DFT results

barium hexafluoronickelate(IV) (BaNiF6) (R-3m) | r2SCAN+U | mean electron mass: 3.70 m_e
GaHfPtRu (I-4m2) | r2SCAN meta-GGA | states at the Fermi level per eV per atom of its element (Hf 5d): 0.24 | states at the Fermi level per eV per atom of its element (Ru 4d): 0.28 | states at the Fermi level per eV per atom of its element (Pt 5d): 0.11 | states at the Fermi level per eV per atom of its element (Ga 4s): 0.020 | states at the Fermi level per eV per atom of its element (Ga 4p): 0.16
ClLa4P3 (Cmmm) | r2SCAN+rVV10 | interband ε2 (0.5 eV): 19 | interband ε2 (0.75 eV): 8.7 | interband ε2 (1 eV): 3.1 | interband ε2 (1.25 eV): 1.4 | interband ε2 (1.5 eV): 1.3 | interband ε2 (2 eV): 3.1
Sc2PtZn2 (Cmmm) | r2SCAN meta-GGA | absorption of a small sphere in water (400 to 700 nm): 24 μm²/μm³ | absorption of a small sphere in water (700 to 1350 nm): 5.3 μm²/μm³
CrRh9V2 (P4/mmm) | r2SCAN meta-GGA | energy of formation: -0.3 eV/atom
Cu2Li2Se4Zr (C2/m) | r2SCAN with spin–orbit coupling | valence spin splitting: 0.00 meV | valence spin splitting coefficient α: 0.00 eV Å | conduction spin splitting: 0.00 meV | conduction spin splitting coefficient α: 0.00 eV Å
AuSbSe (Pca21) | r2SCAN+rVV10 | mean electron mass: 0.26 m_e
dizirconium carbide (Zr2C) (R-3m) | r2SCAN meta-GGA | mean Bader basin volume (Zr): 18.4 Å³ | mean Bader basin volume (C): 15.3 Å³
Be5Sc (P6/mmm) | r2SCAN meta-GGA | wavelength (dip in reflectance): 480 nm | reflectance (dip in reflectance): 41 %
Ba(ClO4)2·3H2O (P63/m) | HSE06 hybrid DFT | calculated least direct gap: 7.76 eV | calculated band gap with spin-orbit coupling: 7.71 eV
Au7CaGa2Sn2 (Cmmm) | r2SCAN meta-GGA | permittivity at 633 nm (ε1): -19 | permittivity at 633 nm (ε2): 25
olivine-type GeNaO4Tb | r2SCAN meta-GGA | hole mass (along b): 1.4 m_e | hole mass (along c): 4.6 m_e